Simulation summary

W3MoO12 (#107), at 6 GPa by HSE06 => volume change -3.632 %
SiBi4Te7 (P-3m1) by LC-ωPBE => calculated minimum direct energy gap 4.778 eV
Cd2LuSbO6 (#12), keeping the Ca2LuSbO6 lattice by TASK (remark: doubtful) => hole eff. mass (directional harmonic avg.) 2.131 m0
Zn3Al2S5Se (#146) by revPBE0 => calculated band gap 4.17 eV
Cs2BaO2 (#2) by MACE-MPA-0 (machine-learned potential) => formation energy -1.63 eV/atom
Ag2MnSiSe4 (I-4) by HSE06 => calculated band gap 2.21 eV
PtNb2S4Se2 (#12), ε_biax = +2.4% in the (010) plane by HISS => N(E) within ~0.2 eV of E_F 0.122 states/eV per atom
LuScNb2Si2 (#46) by r²SCAN+SOC (remark: doubtful: it includes the strain energy of another functional's geometry) => formation energy -0.69 eV/atom
Cu2ZnTiTe4 (Aem2) by PBEsol => formation energy -0.20 eV/atom
CS2 (#64), at 4 GPa by HSE12s => calculated minimum direct energy gap 3.195 eV
Ta3Ni5 (#65) by PET-OMat-S (machine-learned potential) => VRH shear modulus G 64.59 GPa, Young's modulus (Voigt–Reuss–Hill average) 175.2 GPa, ν (Hill average) 0.357, polycrystalline longitudinal sound velocity 4.736 km s⁻¹, aggregate shear-wave velocity V_S 2.236 km s⁻¹, Debye temperature derived from elastic moduli 315.1 K
BaIr2Cd5 (#71) by LDA => calculated band gap 0.00 eV
Rb2AuTlF6 (Fm-3m) by M06-SX => calculated minimum direct energy gap 0.763 eV
KNaBeGeCl6 (#146), ε_biax = +2% in the (0001) plane by PBEsol => energy relative to the unstrained structure 0.939 meV atom⁻¹, ⟨σ_∥⟩ (tension positive) 0.390 GPa
TiAg2Al (#225) by PBEsol => N(E) within ~0.2 eV of E_F 0.561 states/eV per atom, mean magnitude of the group velocity on the Fermi surface 4.029 10⁵ m/s, VRH shear modulus G 32.37 GPa, Young's modulus (Voigt–Reuss–Hill average) 89.68 GPa, C11 137.9 GPa, C12 126.1 GPa
Al4B2N2As3P (#1), at 15 GPa by HSE06 => longest B bond length in the first coordination shell 1.524 Å, volume change -9.187 %